Calculated properties

* Sn3In (Fm-3m): DFT-PBE (remark: doubtful) average DOS within approximately ±0.4 eV of the Fermi level 0.582 states/eV per atom